Simulation summary

r2SCAN+rVV10 predicts that CoRhIrV in Pmmm (at 8 GPa) has a volume per atom of 12.2 Å³/atom.
PET-OMAD-S (machine-learned potential) gives ZnLiNaTe₂ in I4̄m2 a lowest q = 0 optical phonon frequency ν_opt (minus sign if imaginary) of 47.37 cm⁻¹.
vdW-DF-cx gives Zn₇CaO₈ in P3m1 a harmonic average of the effective mass of holes over crystal directions of 0.639 m_e.
PET-OMat-S (machine-learned potential) gives BiAgCa in P4/nmm a K0 of 39 GPa.
PET-OMat-S (machine-learned potential) predicts that W₆MoTa in Cmmm has a VRH shear modulus G of 120.1 GPa, an isotropic Young's modulus in the Voigt–Reuss–Hill (VRH) scheme of 314.7 GPa, a Poisson's ratio (Hill) of 0.310, a polycrystalline P-wave velocity of 4.987 km/s, a speed of sound (shear waves, polycrystal) of 2.617 km/s and a Debye characteristic temperature from elastic data of 343.4 K.
MACE-MPA-0 (machine-learned potential) predicts that GeTe₃ in P4/mmm (remark: without LO-TO splitting) has a highest optical phonon frequency at Γ of 125 cm⁻¹.
PET-OMat-S (machine-learned potential) gives Mg₂CaAsSb in P3m1 a VRH shear modulus G of 28.86 GPa, an isotropic Young's modulus in the Voigt–Reuss–Hill (VRH) scheme of 70.89 GPa, an elastic stiffness coefficient c11 of 84.34 GPa, an elastic stiffness coefficient c12 of 30.29 GPa, an elastic stiffness coefficient c13 of 22.76 GPa and an elastic stiffness coefficient c33 of 72.90 GPa.
r2SCAN gives Nb₄Ta₅ in I4/mmm a volume per atom of 18.0 Å³/atom.
HSE06 gives LaAlTeSe in Pm (-0.75% uniaxial strain along [010]) a calculated minimum direct band gap of 1.220 eV, an E_strain of 0.357 meV atom⁻¹ and a longitudinal stress in uniaxial tension (+) or compression (−) of -0.549 GPa.
r2SCAN predicts that Mg₆O₅Se in C2/m has an E_f of -2.52 eV/atom.
PBEsol+DMFT gives VAu₃S₃Te in R3m a largest screened d-shell local moment in the paramagnetic phase of 0.071 μB and a largest unscreened (instantaneous) d-shell local moment of 1.790 μB.
PBEsol predicts that Sn₃SSeTe in Cm has a VRH shear modulus G of 29.85 GPa, an isotropic Young's modulus in the Voigt–Reuss–Hill (VRH) scheme of 74.55 GPa, a Poisson's ratio (Hill) of 0.249, a polycrystalline P-wave velocity of 3.818 km/s, a speed of sound (shear waves, polycrystal) of 2.208 km/s and a Debye characteristic temperature from elastic data of 243.6 K.